hcp cobalt (P63/mmc, #194), -1.6% [1-100] uniaxial strain / MEAM (force field) / strain energy Es: 2.220 meV per atom / uniaxial stress (tension positive): -4.051 GPa
V5Se4 (I4/m), +1.5% uniaxial strain along [100] / PET-OMAD-S (machine-learned potential) / strain energy Es: 1.467 meV per atom / uniaxial stress (tension positive): 2.006 GPa
InGaSb2 (P4/mmm), +2% uniaxial strain along [110] / DFT (LDA) (remark: doubtful: the k-mesh, or the interpolation on it, may be too coarse) / strain energy Es: 3.485 meV per atom / uniaxial stress (tension positive): 2.026 GPa
Cu4Cd2Ge2SeSTe6 (Cm, #8), (001)-plane biaxial strain: +3% / N12 / strain energy Es: 12.62 meV per atom / average in-plane stress (tensile positive): 2.629 GPa
A15 V3Pd (Pm-3n, #223), +3.38% [001]/[110] shear strain / PET-OMAD-S (machine-learned potential) / strain energy Es: 3.481 meV per atom / shearing stress (τ): 2.471 GPa
RuIn3 (P42/mnm), -0.5% uniaxial strain along [100] / PET-MAD-S 1.6 (machine-learned potential) / strain energy Es: 0.178 meV per atom / uniaxial stress (tension positive): -0.534 GPa
MgAg2MnO4 (P2/m, #10), (001) plane strained biaxially by -2.25%, remaining dimensions unchanged / MACE-MPA-0 (machine-learned potential) / strain energy Es: 10.15 meV per atom / average in-plane stress (tensile positive): -6.136 GPa
VAu4 (C2/m), -0.8% biaxial strain in the (001) plane / PET-OMat-S (machine-learned potential) / strain energy Es: 0.930 meV per atom / average in-plane stress (tensile positive): -1.100 GPa
lonsdaleite silicon, +1.5% [11-20]/[0001] shear strain / PET-OMAD-S (machine-learned potential) / strain energy Es: 0.587 meV per atom / shearing stress (τ): 0.624 GPa
AgAu3Hg4S4 (P-1, #2), (100)-plane biaxial strain: +1.5% / DFT (PBEsol) / strain energy Es: 1.544 meV per atom / average in-plane stress (tensile positive): 0.704 GPa
Ca3GeO5 (P-43m, #215), (001)-plane biaxial strain: -1.5% / SevenNet-l3i5+D3(BJ) (machine-learned potential) / strain energy Es: 1.865 meV per atom / average in-plane stress (tensile positive): -1.412 GPa
NbMoAs4 (P2/m, #10), +1.5% [010]/[001] shear strain / PET-OMat-S (machine-learned potential) / strain energy Es: 1.375 meV per atom / shearing stress (τ): 1.645 GPa
Ba5SnS6 (C2/m, #12), (100) plane strained biaxially by +3%, remaining dimensions unchanged / PET-OMat-S (machine-learned potential) / strain energy Es: 16.27 meV per atom / average in-plane stress (tensile positive): 2.570 GPa
CaRhCoP2 (I-4m2, #119), (100)-plane biaxial strain: +1.5% / PET-OMat-S (machine-learned potential) / strain energy Es: 4.272 meV per atom / average in-plane stress (tensile positive): 2.871 GPa
cubic pyrochlore calcium pyrotantalate, +0.5% [110] uniaxial strain / PET-OMAD-S (machine-learned potential) / strain energy Es: 0.241 meV per atom / uniaxial stress (tension positive): 1.214 GPa
Cd2SeTe (P3m1, #156), (11-20)-plane biaxial strain: +1% / bond-order (force field) / strain energy Es: 1.245 meV per atom / average in-plane stress (tensile positive): 0.690 GPa